Computed values

We ran HSE06 hybrid DFT on rhombohedral zinc hafnium tin oxide Zn<sub>2</sub>HfSnO<sub>6</sub> [No. 146] (m/n superlattice, m = 1, n = 1) and found that its volume is 11 A^3/atom.